cubic TaRuCaSrO<sub>6</sub> in No. 216 | PBEsol | volume 12 Å³/atom